Calculated properties

Within DFT-PBEsol, Na4K2I5Cl (C2/m) (in the unit cell of Na4Ag2I5Cl) is found to have a mh* (harmonic average over directions) of 0.735 m_e.